Computed values

## wurtzite AlN(0001) capacitor with shorted RuAl(110) electrodes, 8 cation planes thick, CsCl-type RuAl strained to fit the film, abrupt single-domain model, polarized from bottom to top, with one N moved from the film's outermost layer into the electrode at the top interface, one per 83 Å², neutral cell
RPBE on r2SCAN+rVV10 geometries results
remark: not checked against measurements; the electrode is strained by up to 6.2%; an electrode reconstructed
energy to move that N into the electrode: 2.62 eV